Calculated properties

compound & space group & method & mean altermagnetic band splitting [eV] & maximal altermagnetic spin-splitting energy [eV] & current spin polarization along the optimal direction [%] \\
\hline
Cr$_2$La$_4$O$_4$I$_9$ & C2/m & r2SCAN+U & 0.000 & 0.00 & 0.0 \\